At the r²SCAN level, KPd<sub>6</sub>Se<sub>2</sub> (#123) shows a phonon-limited resistivity at 300 K along the most conductive direction (r2SCAN) of 69.23 μΩ cm.